At the PW91 level, monoclinic ZnSnO3 [C2/m] (+1.5% [001] uniaxial strain) shows an energy relative to the unstrained cell of 0.874 meV/atom and a uniaxial stress, positive in tension of 1.502 GPa.

At the rev-vdW-DF2 level, monoclinic RuO4 [C2/c] (+1.5% (100) biaxial strain, out-of-plane dimension fixed) shows an energy relative to the unstrained cell of -0.123 meV/atom and a mean in-plane stress, positive in tension of 0.362 GPa.

According to MACE-MPA-0 (machine-learned potential), AlSc2Ga3N6 [P3m1] (+2% uniaxial strain along [0001]) has an energy relative to the unstrained cell of 5.061 meV/atom and a uniaxial stress, positive in tension of 8.054 GPa.

At the PET-OMat-S (machine-learned potential) level, a sheet of CuF2 (under an in-plane biaxial strain of -1.2%) shows an energy relative to the unstrained cell of 1.108 meV/atom and a mean in-plane stress, positive in tension of -0.491 N/m.